Computed values

Crystal; Space group; System; Functional; Remark; Result
Ir-Ni compound Ir2Ni; I4/mmm, tetragonal; cobalt dopant on a nickel site, substituted fraction x = 1/9; SOGGA; -; "D(E) averaged from about 0.4 eV below to about 0.4 eV above EF 1.261 states/eV per atom; spin polarization P close to the Fermi level -3.17 %; total magnetic moment per cell 2.175 μB; highest spin moment of any atom 1.368 μB"
Hf2SnGeO8; Pm; Ta substituting for Sn, 1 in 4; DFT (r2SCAN); -; "a-axis lattice constant 4.698 angstrom; b lattice parameter 3.154 angstrom; c lattice constant 9.427 angstrom; mean distance between the dopant and its 6 nearest neighbours 2.031 angstrom; ΔV_atom/V_atom 0.132 %"
lanthanum nickel germanide LaNiGe; P6_3/mmc, hexagonal; (11-20) surface, 8.2 Å thick film; PET-OMat-S (machine-learned potential); -; γ_surf 1.19 J m⁻²
C7 Ge1 Si8; F-43m, cubic; neutral vacancy on the carbon sublattice (site 2 of 2), 64-atom supercell, referenced to the pure elements; hybrid DFT (HSE06); doubtful: it includes the strain energy of another functional's geometry; ΔEf 5.18 eV